DFT results

rhombohedral SrHg3Ti4O12 [R3] / DFT (r2SCAN) / K0: 153 GPa
CsCu2VO4 [I-42d] / r²SCAN+U / K0: 15 GPa
rhombohedral LiGaAl2SnAs4 [R3m] / DFT (r2SCAN) / K0: 51 GPa
orthorhombic Tb3ZrS6 [Pnnm] / r²SCAN+rVV10 / K0: 92 GPa
cubic Hg3CdTe4 [P-43m] / r²SCAN+rVV10 / K0: 43 GPa
rhombohedral TiB2O5 [R3m] / r²SCAN+U / K0: 162 GPa
K3Cu2MgF9 [P4/nbm] / DFT (r2SCAN) / K0: 71 GPa
NaGeB3 [Pa-3] / DFT (r2SCAN) / K0: 106 GPa
orthorhombic ErWB4 [Pbam] / DFT (r2SCAN) / K0: 235 GPa
Sr2Ac3N3H4 [I4/mmm] / DFT (r2SCAN) / K0: 60 GPa
orthorhombic FeCo3Ni4 [Amm2] / DFT (r2SCAN) / K0: 219 GPa
TmCuTe2 [P2/m] / DFT (r2SCAN) / K0: 48 GPa
monoclinic Cd2Sn2SbP3 [C2] / r²SCAN+rVV10 / K0: 60 GPa
hexagonal KV3Si2O9 [P63/mmc] / r²SCAN+U / K0: 117 GPa
orthorhombic Ta2NbB2 [Cmmm] / DFT (r2SCAN) / K0: 257 GPa
orthorhombic Eu3Ag2In9 [Immm] / DFT (r2SCAN) / K0: 51 GPa